DFT results

r²SCAN+rVV10 gives Cs4Bi2CuCl12 in C2/m an electron mass (along b) of 2.2 m_e, an electron mass (at 2° from [101]) of 4.0 m_e and an electron mass (at 2° from [10−1]) of 43 m_e.
r2SCAN gives SrPt3Rh4O12 in Im-3, no. 204 a plasma frequency of 1.14 eV, a rms Fermi velocity of 1.47 ×10⁵ m/s, a resistivity times mean free path of 60.2 ×10⁻¹⁶ Ω m² and a spin polarisation of current of 27 %.
r²SCAN+U predicts that GaAlCrF6 in C2, no. 5 has a mean Bader charge (Ga) of 0.94 e, a mean Bader charge (Al) of 2.63 e, a mean Bader charge (Cr) of 1.60 e and a mean Bader charge (F) of -0.86 e.
r2SCAN predicts that MnNiPtCu in F-43m, no. 216 has a magnetic moment of 1.17 μB/atom.
r2SCAN gives SrFeIrAs2 in I-4m2 a sizes of spin moments (with spin-orbit coupling, Fe) of 2.84 μB.
r2SCAN predicts that LaMgAg2 in R-3m, no. 166 has a states at the Fermi level per eV per atom of its element (La 5d) of 1.87, a states at the Fermi level per eV per atom of its element (La 4f) of 0.13 and a states at the Fermi level per eV per atom of its element (Ag 4d) of 0.060.
r2SCAN predicts that Sr2Ir3Sn in R-3m, no. 166 has a mean Bader charge (Sr) of 1.32 e, a mean Bader charge (Ir) of -0.99 e and a mean Bader charge (Sn) of 0.33 e.
r2SCAN gives Sr3Pd2Au in Cmmm, no. 65 a formation energy of -0.63 eV/atom.
r2SCAN predicts that Ba3SrNi in Pm-3m, no. 221 has an interband ε2 (0.5 eV) of 26, an interband ε2 (0.75 eV) of 33, an interband ε2 (1 eV) of 23, an interband ε2 (1.25 eV) of 21, an interband ε2 (1.5 eV) of 15 and an interband ε2 (2 eV) of 13.
r²SCAN shifted to the HSE06 gap predicts that green phase BaDy2CuO5 (remark: 4f levels left out) has an onset of direct absorption at 1 per μm of 3.76 eV, a computed onset above band gap of 0.01 eV, an onset of direct absorption at 10 per μm of 3.80 eV, a direct absorption at 589 nm of 0.00 per μm and an efficiency of an ideal solar cell 0.5 μm thick by direct absorption of 0.4 %.
r2SCAN gives CuAgSb in I4/mmm, no. 139 an electrons per atom (filled shells, Cu 3d) of 9.8, a band centre from the Fermi level (filled shells, Cu 3d) of -3.29 eV, an electrons per atom (filled shells, Ag 4d) of 9.8, a band centre from the Fermi level (filled shells, Ag 4d) of -5.11 eV, an electrons per atom (filled shells, Sb 5s) of 1.8 and a band centre from the Fermi level (filled shells, Sb 5s) of -9.50 eV.
r2SCAN gives Ti2CrCoRh2Al2 in P-4m2, no. 115 a states at the Fermi level of 0.20 per eV per atom.
r2SCAN gives Ag2Ga2Se3S in C2, no. 5 an electron mass (at 11° from a) of 0.13 m_e, an electron mass (at 11° from the normal to the ab plane) of 0.14 m_e and an electron mass (along b) of 0.14 m_e.
r2SCAN gives Au2GaBi in R-3m, no. 166 an electrons per atom (filled shells, Bi 6s) of 1.9, a band centre from the Fermi level (filled shells, Bi 6s) of -10.90 eV, an electrons per atom (filled shells, Bi 6p) of 3.1 and a band centre from the Fermi level (filled shells, Bi 6p) of -3.17 eV.
r2SCAN predicts that Y2MgRhO6 in P21/c, no. 14 has a distance to the next valence band of its spin of 0.00 eV.
r2SCAN gives Ti3NiAl3Si2 in P-62m a states at the Fermi level of 0.67 per eV per atom.
r2SCAN gives K2CdCr2O8·2H2O in P-1, no. 2 an elastic constant (C44) of 17.3 GPa, an elastic constant (C55) of 11.2 GPa, an elastic constant (C66) of 23.3 GPa, an elastic constant (C14) of 8.7 GPa, an elastic constant (C15) of 0.4 GPa and an elastic constant (C16) of -4.8 GPa.
r2SCAN predicts that SrCu2BS4 in I-42m, no. 121 has a field gradient Vzz (Sr) of 1.38 ×10²¹ V/m², a field gradient's asymmetry (Sr) of 0.00, a quadrupole coupling size (Sr) of 10.2 MHz, a highest NQR line (Sr) of 1.69 MHz, a field gradient Vzz (Cu) of 1.01 ×10²¹ V/m² and a field gradient's asymmetry (Cu) of 0.00.
r2SCAN gives ScPtAu2 in I4/mmm, no. 139 an interband ε2 (0.5 eV) of 7.3, an interband ε2 (0.75 eV) of 8.1, an interband ε2 (1 eV) of 9.6, an interband ε2 (1.25 eV) of 11, an interband ε2 (1.5 eV) of 11 and an interband ε2 (2 eV) of 25.
r2SCAN gives TlS2AtO8 in C2/m, no. 12 a mean Bader charge (Tl) of 0.90 e, a mean Bader charge (S) of 4.01 e, a mean Bader charge (At) of 1.86 e and a mean Bader charge (O) of -1.35 e.
r²SCAN+rVV10 predicts that V3Te2Se4 in P3m1 has a formation energy of -0.67 eV/atom.
r2SCAN gives Sr2Rh3IrGe4 in P-4m2, no. 115 a shear modulus of 63.2 GPa, a Young's modulus of 155 GPa, a Poisson ratio of 0.22, a density of 8.42 g/cm³, a hydrostatic bulk modulus of 87.3 GPa and a universal anisotropy index of 0.59.
r²SCAN+rVV10 predicts that C6H6CoNO3P in P-1, no. 2 has a hole density of states mass of 12 m_e, an effective density of valence states at 300 K of 1e+21 per cm³ and a distance to the next valence band of its spin of 0.16 eV.
r2SCAN gives SrCaZn in P4/nmm, no. 129 an interband ε2 (3 eV) of 3.1 and an interband ε2 (5 eV) of 3.7.